Simulation summary

Formula  Symmetry  Case  Method  Result
ZnSn₂O₅  Cmcm  -  r²SCAN  shear modulus 58.1 GPa; Young's modulus 155 GPa; Poisson ratio 0.34; density 6.08 g/cm³; hydrostatic bulk modulus 160 GPa; universal anisotropy index 0.49
La2PdPt  P21/m  -  r²SCAN  mean interband ε2 from 800 to 2500 nm 18
Tl₅InCl₆  C2/m  -  r2SCAN+rVV10  formation energy -1.1 eV per atom
Tl5PS4Cl2  Amm2  -  r2SCAN+rVV10  hole mass (along a) 0.47 m_e; hole mass (along c) 0.84 m_e; hole mass (along b) 1.3 m_e
Ba₃MgU₂O₉  P3̄m1  -  r2SCAN+U  electron density of states mass 8.1 m_e; effective density of conduction states at 300 K 5.8e+20 per cm³; distance to the next conduction band of its spin 0.00 eV; hole density of states mass 32 m_e; effective density of valence states at 300 K 4.5e+21 per cm³; distance to the next valence band of its spin 1.02 eV
V₃(PO₄)₄  P2₁/c  -  r2SCAN+U  mean Bader basin volume (V) 7.3 Å³; mean Bader basin volume (P) 2.8 Å³; mean Bader basin volume (O) 15.6 Å³
Ti₅RuRh₄  P4/mmm  -  r²SCAN  field gradient Vzz (Ru) -1.29 ×10²¹ V/m²; field gradient's asymmetry (Ru) 0.00; quadrupole coupling size (Ru) 14.4 MHz; highest NQR line (Ru) 4.31 MHz
MgNiAu₆  P4/mmm  -  r²SCAN  sizes of spin moments (with spin-orbit coupling, Ni) 0.49 μB; net spin moment (with spin-orbit coupling) 0.50 μB per formula unit
Na₂CoGa₂O₆  C2/m  -  r2SCAN+U shifted to the HSE06 gap  onset of direct absorption at 1 per μm 3.41 eV; computed onset above band gap 0.30 eV; onset of direct absorption at 10 per μm 3.51 eV; direct absorption at 589 nm 0.00 per μm; efficiency of an ideal solar cell 0.5 μm thick by direct absorption 1.8 %
Zr₅In₃B  P6₃/mcm  -  r²SCAN  nearest neighbours (Zr–B) 2.43 Å; nearest neighbours (Zr–Zr) 2.87 Å; nearest neighbours (Zr–In) 2.98 Å
Sr₂RhPtZn  Imm2  -  r²SCAN  states at the Fermi level 0.35 per eV per atom
Gd(SO₄)Cl  P2₁/c  recoil-free γ-ray resonance absorption by gadolinium-155  r²SCAN  isomer shift against a source in SmPd3 (Gd) 0.64 mm/s; quadrupole coupling (Gd) -4.75 mm/s; field gradient Vzz (Gd) -10.8 ×10²¹ V/m²; field gradient's asymmetry (Gd) 0.36
RhPt₂Au  R3̄m  -  r²SCAN  hydrostatic bulk modulus 210 GPa
MgPd₂Bi  Fm3̄m  -  r²SCAN  colour CIELAB (L*) 79; colour CIELAB (a*) 1; colour CIELAB (b*) -1; colour CIELAB (C*) 1
Lu₁₁Y₅O₂₄  P1  -  r²SCAN  elastic constant (C24) 0.2 GPa; elastic constant (C25) 0.3 GPa; elastic constant (C26) -9.3 GPa; elastic constant (C34) -0.1 GPa; elastic constant (C35) 0.3 GPa; elastic constant (C36) 9.9 GPa
K2MoBr4F2  Fmmm  -  HSE  computed band gap 1.9 eV
YNi₄In₈  I4/mmm  -  r²SCAN  mean Bader charge (Y) 1.57 e; mean Bader charge (Ni) -0.40 e; mean Bader charge (In) 0.01 e
Cs₄CaNi₃F₁₂  R3̄m  -  r2SCAN+U  other spins edge below the valence band top 0.17 eV; other spins edge above the conduction band bottom 1.05 eV
CaYSb  I4/mmm  -  r2SCAN+rVV10  magnetic moment 0.2 μB per atom
Sr₂Cu₃  Cmcm  -  r²SCAN  shear modulus 18.4 GPa; Young's modulus 46.7 GPa; Poisson ratio 0.27; density 4.92 g/cm³; hydrostatic bulk modulus 31.8 GPa; universal anisotropy index 0.80
LaNiGe  I41md  -  r²SCAN  elastic constant (C11) 140 GPa; elastic constant (C12) 64.6 GPa; elastic constant (C13) 71.2 GPa; elastic constant (C33) 151 GPa; elastic constant (C44) 28.8 GPa; elastic constant (C66) 37.8 GPa
Ba3InAs3  Cmce  -  r2SCAN+rVV10  electrons per atom (filled shells, Ba 5p) 6.0; band centre from the valence band top (filled shells, Ba 5p) -13.18 eV; electrons per atom (filled shells, In 5s) 1.1; band centre from the valence band top (filled shells, In 5s) -5.93 eV; electrons per atom (filled shells, In 5p) 2.0; electrons per atom (filled shells, As 4s) 1.7
PtAsS  P213  -  r²SCAN  mean Bader charge (Pt) -0.04 e; mean Bader charge (As) 0.52 e; mean Bader charge (S) -0.49 e
PtZn6Ga12  R-3  -  r²SCAN  volume 17 Å³ per atom